DFT results

According to ωB97M-V//ωB97X-D3(BJ), the gas-phase dissociative ionization e⁻ + Mg(OH)(hfac) → Mg(hfac)⁺ + OH + 2 e⁻ (hfac: hexafluoroacetylacetonato) (remark: not checked against measurements) has a thermodynamic energy threshold E_thr at 0 K of 11.52 eV.
According to HISS + transition-state theory with a kT/h prefactor, a regular Si-O bond near the interface of SiO2 on Si0.75Ge0.25(001) strained to Si (0.8 Å into the amorphous SiO2 from interface 1, total charge 0, reaction: Si-O + NH3 → Si-NH2 + H-O) (remark: one path at one site in one model; the bonds that change differ from those named; may include a change elsewhere in the stack; not checked against measurements) has an order of magnitude, log10(k/s⁻¹), of the forward rate with zero-point vibrational energy correction at 125 °C of -18.2, an order of magnitude, log10(k/s⁻¹), of the forward rate with zero-point vibrational energy correction at 400 °C of -5.3, a decadic logarithm of the ZPVE-corrected rate constant of the reverse reaction in s⁻¹ at 125 °C of 8.5 and a decadic logarithm of the ZPVE-corrected rate constant of the reverse reaction in s⁻¹ at 400 °C of 10.5.
At the rev-vdW-DF2//r2SCAN+rVV10 level, SiH2(NHtBu)2 adsorbed on bare wurtzite ZnO(10-10) (coverage 0.54 per nm², reacted: split into SiC8H21N2 (on O and Zn) and H (on Zn), 1 Si-H bond opened) (remark: not checked against measurements; other products may be lower) shows an energy change on reactive adsorption of the gas-phase molecule (negative if exothermic) of -2.78 eV.
According to B3LYP-D4/C-PCM, In-As bond breaking by acid hydrolysis (H3O⁺, aqueous) in the In(OH)2(H2O)-AsH2 cluster model of InAs (1 M etchant, +2 explicit H2O, hydrolytic cleavage) (remark: this method missed its lab check; the metal has fewer neighbors than in many solids, so may react far more easily than its film; the metal may hold too few waters; ωB97M-V's barriers on metals are below measured ones) has a free energy rise between the two structures that determine the ωB97M-V barrier (25 °C) of 92.5 kJ mol⁻¹.
At the DD-r2SCAN level, a defect pair of an O vacancy defect and a N atom occupying an O lattice site in β-Ga2O3 (on O bonded to 3 Ga at 1.91 Å on average and O bonded to 4 Ga at 2.01 Å on average, magnetization 0 μB per cell at charge +1 and 1 μB per cell at charge 0, not the lowest-energy form at charge +1) (remark: one charge is never the lowest (negative U); such values missed their lab check) shows a structural relaxation energy of the q = +1 state from the atomic positions of the q = 0 state of 1.94 eV.
According to PBE0-D3(BJ) on r2SCAN+rVV10 geometries, the reaction Nb-O + HBr → Nb-Br + H-O of one molecule with one Nb-O bond in Nb2O5 with an amorphous structure (lowest located in a site search for this bond type) (remark: the same calculation in r2SCAN+rVV10 missed its lab check on reaction energies; a learned potential made the glass; the search is unsure in glasses with a metal; the attacked bond doesn't fully break) has an E(product) − E(empty glass) − E(free molecule) of -1.08 eV.
At the r2SCAN meta-GGA level, a defect pair of a F atom occupying an O lattice site and a B atom occupying a Si lattice site in zircon-type HfSiO4 (charge state 0) (remark: such values missed their lab check) shows an initial-state ΔBE(O 1s) vs. defect-free crystal (single atom at r = 1.6 Å from defect center) of -0.10 eV, an initial-state O 1s BE shift vs. the perfect crystal (avg. of 2 atoms, 1.9 Å from defect center) of -0.11 eV, an initial-state O 1s BE shift vs. the perfect crystal (avg. of 2 atoms, 3.0 Å from defect center) of 0.01 eV, an initial-state O 1s BE shift vs. the perfect crystal (avg. of 2 atoms, 3.2 Å from defect center) of -0.01 eV, an initial-state ΔBE(O 1s) vs. defect-free crystal (single atom at r = 3.4 Å from defect center) of -0.02 eV and an oxygen 1s initial-state chemical shift in binding energy, referenced to the perfect lattice and averaged over the 2 atoms in the lower-valued of 2 distinct sets lying 3.8 Å from the centre of the defect of 0.01 eV.
According to DD-PBE0 on HSE06 geometries, a vanadium atom occupying a Zr lattice site in monoclinic ZrO2 [#14] (charge +2, spin 1/2, about C1 symmetry, nucleus: V with 6 O at 1.71 to 2.35 Å, part of the defect, 2.86 Å from the atom with the most spin) (remark: transition-metal guests' couplings missed their lab check; a lower, rearranged state exists) has an A_iso(⁵¹V) of -3.35 MHz and a ⁵¹V anisotropic hyperfine coupling constant b (A∥ = A_iso + 2b) of 0.99 MHz.
According to RPBE//r2SCAN+rVV10, the reaction O-H* + O-GeH3* → (O)2GeH2* + H2 (later ligand exchange; following O-H* + Ge2H6 → O-GeH3* + GeH4; the grafted Ge is bonded to one O of the surface; GeH3 = germyl) on amorphous SiO2 with 4.1 OH per nm² (1.45 nm² cell) (remark: not checked against measurements; may be largely strain; one patch of a glass that a learned potential made) has a reaction energy with products at infinite separation of 0.24 eV, a reaction energy, final state = products on the surface before desorption of 0.27 eV and a desorption energy of the gaseous product of -0.03 eV.
At the PBEsol on HSE06 geometries level, a defect pair of a Na atom occupying a Sr lattice site and a Na atom occupying a Sr lattice site in tetragonal SrTiO3 [#140] (charge -1, spin 1/2, about C1 symmetry, nucleus: Na with 11 O at 2.60 to 2.97 Å, part of the defect, 6.19 Å from the atom with the most spin) (remark: this charge is never the stable one; some of the distortion may be the host's own) shows a ²³Na quadrupolar coupling constant CQ of 0.41 MHz and a local spin population from Voronoi analysis of 0.000 electrons.
At the r2SCAN meta-GGA level, a Sn atom occupying an Al lattice site in NbAl3 [#139] (most favorable crystallographically distinct site, rich conditions limited only by the pure elements or spontaneous vacancies, no other intermetallics or compounds included) (remark: not checked against measurements) shows a defect formation energy of dissolved Sn, Nb-rich chemical potentials, bulk Sn reference of 0.19 eV and a defect formation energy of dissolved Sn, Al-rich chemical potentials, bulk Sn reference of 0.83 eV.
At the r2SCAN meta-GGA level, Mn-for-Sc substitution at the CSL interface of Al3Sc(111) and WC-type TaN(0001) (Ta-terminated) (1 solute per 0.87 nm², 1:4 surface unit cell match, twist angle 0°, TaN strain -1.6% and -1.6%) (remark: not checked against measurements; an idealized interface, with no sites tried inside the TaN) shows a ΔE_seg for the lowest-energy segregation site, bulk Al3Sc substitutional reference (negative = attractive) of -0.62 eV.